Simulation summary

crystal  symmetry  method  remark  enthalpy of formation [eV atom⁻¹]  lab value
HfCu3Se2S2  Cmm2  PET-MAD-S 1.6 (machine-learned potential)  -  -0.68  -
LaPt₃Zn₂  No. 191  BEEF-vdW  -  -0.82  -
CdZnSSe  Pmn21  PBEsol  -  -0.66  -
SrCa2Si  P4/mmm  r2SCAN+rVV10  -  -0.17  -
RbCa2TaO5  Immm  SevenNet-l3i5 (machine-learned potential)  -  -2.78  -
Nb2Au3  Immm  PBEsol  -  -0.16  -
ScYO₃  No. 11  MACE-MPA-0 (machine-learned potential)  -  -3.49  -
Nb₂N  No. 194  TM  -  -0.74  Nb2N (hexagonal, P63/mmc): formation enthalpy -248.7 kJ/mol
Ca₂Ir₂ZnSi  No. 99  r2SCAN  -  -0.67  -
ordered WTa₀.₅Nb₀.₅C₂  No. 47  PBEsol  -  -0.24  -
Hf₂SnSe₆  No. 148  rVV10  -  -0.90  -
Co3GeAl2  P4/mmm  SCAN  doubtful: it includes the strain energy of another functional's geometry  -0.48  -
La2Ni4ZnGe3  P-4m2  MACE-MPA-0 (machine-learned potential)  -  -0.64  -
CsSnTe₃  No. 2  PBEsol  -  -0.46  -
Mg₆Ag₂Pd  No. 164  r2SCAN  -  -0.25  -
Mg₂NiN₂  No. 12  SevenNet-l3i5 (machine-learned potential)  -  -0.42  -